{"compound": "Sn-doped polar orthorhombic Hf0.5Zr0.5O2 (Pca2₁) with Sn on 6.25% of cation sites", "system": "(001) film at -2% biaxial strain, one quasi-random Hf15Zr15Sn2O64 cell", "method": "r2SCAN+rVV10", "mean bond distance of Sn to its bonded neighbours [Å]": 2.107}